PBEsol predicts that ZnAg₂Ba (R3̄m) has a product of resistivity and electron mean free path, averaged over directions of 14.43 10⁻¹⁶ Ω m², a product of resistivity and electron mean free path in the ab plane of 12.07 10⁻¹⁶ Ω m², a ρ0 × λ (∥ c) of 23.68 10⁻¹⁶ Ω m², a νH of 0.315, a longitudinal wave speed cL in a polycrystal of 3.177 km s⁻¹ and a polycrystalline transverse sound velocity of 1.652 km s⁻¹.
PBEsol predicts that GaPdRuZr (I4̄m2) has a product of resistivity and electron mean free path, averaged over directions of 15.35 10⁻¹⁶ Ω m², a product of resistivity and electron mean free path in the ab plane of 84.02 10⁻¹⁶ Ω m², a ρ0 × λ (∥ c) of 5.825 10⁻¹⁶ Ω m², a νH of 0.344, a longitudinal wave speed cL in a polycrystal of 5.313 km s⁻¹ and a polycrystalline transverse sound velocity of 2.591 km s⁻¹.
PBEsol gives InSc₂S (R3̄m) a product of resistivity and electron mean free path, averaged over directions of 17.38 10⁻¹⁶ Ω m², a product of resistivity and electron mean free path in the ab plane of 15.27 10⁻¹⁶ Ω m², a ρ0 × λ (∥ c) of 24.03 10⁻¹⁶ Ω m², a νH of 0.265, a longitudinal wave speed cL in a polycrystal of 5.426 km s⁻¹ and a polycrystalline transverse sound velocity of 3.066 km s⁻¹.
PBEsol predicts that PtNb (P4/nmm) has a product of resistivity and electron mean free path, averaged over directions of 9.062 10⁻¹⁶ Ω m², a product of resistivity and electron mean free path in the ab plane of 7.824 10⁻¹⁶ Ω m², a ρ0 × λ (∥ c) of 13.26 10⁻¹⁶ Ω m², a νH of 0.370, a longitudinal wave speed cL in a polycrystal of 4.690 km s⁻¹ and a polycrystalline transverse sound velocity of 2.133 km s⁻¹.
PBEsol predicts that ordered W₀.₅Mo₀.₅Si (P6̄m2) has a product of resistivity and electron mean free path, averaged over directions of 16.86 10⁻¹⁶ Ω m², a product of resistivity and electron mean free path in the ab plane of 18.28 10⁻¹⁶ Ω m², a ρ0 × λ (∥ c) of 14.59 10⁻¹⁶ Ω m², a νH of 0.284, a longitudinal wave speed cL in a polycrystal of 6.240 km s⁻¹ and a polycrystalline transverse sound velocity of 3.427 km s⁻¹.
PBEsol gives GaPtV₂ (P4/mmm) a product of resistivity and electron mean free path, averaged over directions of 7.197 10⁻¹⁶ Ω m², a product of resistivity and electron mean free path in the ab plane of 6.200 10⁻¹⁶ Ω m², a ρ0 × λ (∥ c) of 10.61 10⁻¹⁶ Ω m² and a νH of 0.378.
PBEsol gives PdAgN2 (R-3m) a product of resistivity and electron mean free path, averaged over directions of 9.294 10⁻¹⁶ Ω m², a product of resistivity and electron mean free path in the ab plane of 8.919 10⁻¹⁶ Ω m², a ρ0 × λ (∥ c) of 10.15 10⁻¹⁶ Ω m², a νH of 0.399, a longitudinal wave speed cL in a polycrystal of 5.290 km s⁻¹ and a polycrystalline transverse sound velocity of 2.166 km s⁻¹.
PBEsol predicts that AuSrBaGe (R3m) has a product of resistivity and electron mean free path, averaged over directions of 29.21 10⁻¹⁶ Ω m², a product of resistivity and electron mean free path in the ab plane of 22.44 10⁻¹⁶ Ω m², a ρ0 × λ (∥ c) of 73.69 10⁻¹⁶ Ω m² and a νH of 0.314.
PBEsol predicts that ZnNi₂Nb (P4/mmm) has a product of resistivity and electron mean free path, averaged over directions of 9.049 10⁻¹⁶ Ω m², a product of resistivity and electron mean free path in the ab plane of 7.881 10⁻¹⁶ Ω m², a ρ0 × λ (∥ c) of 12.86 10⁻¹⁶ Ω m², a νH of 0.323, a longitudinal wave speed cL in a polycrystal of 5.662 km s⁻¹ and a polycrystalline transverse sound velocity of 2.897 km s⁻¹.
PBEsol predicts that SrAg2Cu (R3m) has a product of resistivity and electron mean free path, averaged over directions of 14.15 10⁻¹⁶ Ω m², a product of resistivity and electron mean free path in the ab plane of 12.25 10⁻¹⁶ Ω m², a ρ0 × λ (∥ c) of 20.54 10⁻¹⁶ Ω m², a νH of 0.323, a longitudinal wave speed cL in a polycrystal of 3.372 km s⁻¹ and a polycrystalline transverse sound velocity of 1.726 km s⁻¹.
vdW-DF2 predicts that PtLaAs (P6̄m2) has a product of resistivity and electron mean free path, averaged over directions of 48.25 10⁻¹⁶ Ω m², a product of resistivity and electron mean free path in the ab plane of 49.45 10⁻¹⁶ Ω m², a ρ0 × λ (∥ c) of 46.03 10⁻¹⁶ Ω m², a νH of 0.363, a longitudinal wave speed cL in a polycrystal of 3.553 km s⁻¹ and a polycrystalline transverse sound velocity of 1.647 km s⁻¹.
PBEsol gives Pd₂VLi (P4/mmm) a product of resistivity and electron mean free path, averaged over directions of 7.539 10⁻¹⁶ Ω m², a product of resistivity and electron mean free path in the ab plane of 7.450 10⁻¹⁶ Ω m², a ρ0 × λ (∥ c) of 7.724 10⁻¹⁶ Ω m², a νH of 0.257, a longitudinal wave speed cL in a polycrystal of 4.544 km s⁻¹ and a polycrystalline transverse sound velocity of 2.598 km s⁻¹.
PBEsol gives Hf3Ni (P4/mmm) a product of resistivity and electron mean free path, averaged over directions of 11.29 10⁻¹⁶ Ω m², a product of resistivity and electron mean free path in the ab plane of 11.58 10⁻¹⁶ Ω m², a ρ0 × λ (∥ c) of 10.75 10⁻¹⁶ Ω m², a νH of 0.307, a longitudinal wave speed cL in a polycrystal of 3.941 km s⁻¹ and a polycrystalline transverse sound velocity of 2.079 km s⁻¹.
PBEsol gives GaIrCaSi (R3m) a product of resistivity and electron mean free path, averaged over directions of 11.81 10⁻¹⁶ Ω m², a product of resistivity and electron mean free path in the ab plane of 10.41 10⁻¹⁶ Ω m², a ρ0 × λ (∥ c) of 16.12 10⁻¹⁶ Ω m², a νH of 0.298, a longitudinal wave speed cL in a polycrystal of 4.568 km s⁻¹ and a polycrystalline transverse sound velocity of 2.452 km s⁻¹.
PBEsol predicts that AgPd₂V (P4/mmm) has a product of resistivity and electron mean free path, averaged over directions of 7.508 10⁻¹⁶ Ω m², a product of resistivity and electron mean free path in the ab plane of 6.621 10⁻¹⁶ Ω m², a ρ0 × λ (∥ c) of 10.26 10⁻¹⁶ Ω m², a νH of 0.343, a longitudinal wave speed cL in a polycrystal of 4.973 km s⁻¹ and a polycrystalline transverse sound velocity of 2.432 km s⁻¹.
PBEsol gives CuCo₂Ta (P4/mmm) a product of resistivity and electron mean free path, averaged over directions of 35.32 10⁻¹⁶ Ω m², a product of resistivity and electron mean free path in the ab plane of 33.66 10⁻¹⁶ Ω m², a ρ0 × λ (∥ c) of 39.17 10⁻¹⁶ Ω m², a νH of 0.292, a longitudinal wave speed cL in a polycrystal of 5.659 km s⁻¹ and a polycrystalline transverse sound velocity of 3.066 km s⁻¹.